Calculated properties

With r²SCAN+rVV10, we obtain for a top Al atom (originally bonded to 2 O and 2 F) carrying 1 NH3 on a-Al2O3 with an areal fluorine density of 7.2×10¹⁴ cm⁻² (1.11 nm² cell) (remark: a state may be metastable; one patch of a glass that a learned potential made; the surface is metastable, as it has a lower form) an Al Bader charge of 2.58 e, a net Bader charge of all ligands of 0.05 e, an outward displacement of the Al atom of 0.43 Å, a shortest Al-surface bond distance, d_min of 1.76 Å and a number of remaining Al–surface bonds of 2.